According to r²SCAN, a neutral Nb-on-Si antisite defect (site 2 of 2) in orthorhombic ordered Nb0.5Ta0.5TiSi2 (Pmmm, #47) (32-atom supercell) has a mean outward shift of the defect site's first shell of neighbours of -0.001 Å and a largest shift of a host atom of 0.192 Å.
According to GGA-PBE, the (010) surface plane of orthorhombic Ta2O5 (Pmmn, #59) (13.1 Å thick) has an ionization energy of 5.59 eV.
At the HSE level, a Li dopant on a Zn site in rhombohedral K4ZnAsP (R3m, #160) (on 1 of 4 sublattice sites) (remark: doubtful) shows a net spin moment of the cell of 1 μB.
According to GGA-PBE, MgZn2HgSe4 (Pmm2) has a lattice constant a of 4.177 Å, a lattice constant b of 8.320 Å and a lattice constant c of 5.992 Å.
According to rev-vdW-DF2, a sheet of hexagonal BN (P-6m2, #187) (3 ML) has a cleavage energy of 0.40 J/m2.
According to RPBE+D3, substitutional I in trigonal S (P3_221, #154) (on 1 of 27 sublattice sites) has a net spin moment of the cell of 1 μB and a largest spin moment on one atom of 0.163 μB.
According to GGA-PBE, a Ni dopant on a Co site in orthorhombic IrCoCu2Al4 (Cmm2, #35) (on 1 of 4 sublattice sites) has a lattice constant a of 5.099 Å, a lattice constant b of 8.014 Å, a lattice constant c of 5.158 Å, a mean distance from the doped site to its 14 nearest neighbours of 2.761 Å and a change in volume per atom of 0.389 %.
According to LDA, the (11-20) surface plane of trigonal ordered Ge0.25Si0.75 (P3m1, #156) (5.8 Å film with H-terminated surfaces) has an electron affinity of 3.13 eV.
At the PBE+D3(BJ) level, a P dopant on a S site in trigonal ordered PtS0.5SeTe0.5 (P3m1, #156) (on 1 of 4 sublattice sites) shows a lattice constant a of 3.798 Å, a lattice constant c of 9.518 Å, a mean distance from the doped site to its 3 nearest neighbours of 2.446 Å and a change in volume per atom of -0.616 %.
According to GGA-PBE, Zn substituting for Al in GaAlO3 (R-3) (7.14% Zn) has a lattice constant a of 4.944 Å, a lattice constant c of 13.42 Å, a mean distance from the doped site to its 6 nearest neighbours of 2.063 Å and a change in volume per atom of 0.771 %.
According to GGA-PBEsol, a neutral Ga vacancy in orthorhombic InGaAlAs3 (Imm2, #44) (30-atom supercell) has a mean outward shift of the defect site's first shell of neighbours of -0.289 Å and a largest shift of a host atom of 0.372 Å.
At the GGA-PBE level, a neutral Si-on-W antisite defect in tetragonal WSi2 (27-atom supercell) shows a density of states within about 0.4 eV of the Fermi level of 0.231 states/eV per atom.